First-principles data

r2SCAN meta-GGA gives BeAg2SnS4 (100) (space group No. 121) (10.5 Å film) a calculated smallest direct gap of 1.156 eV.

DFT (PBEsol) gives Cu substituting for Co (site 1 of 2) in Co3B2O6 (space group Pnnm) (1 in 12) (remark: not the ground state) a net spin moment of the cell of 34 μB and a largest spin moment on one atom of 2.593 μB.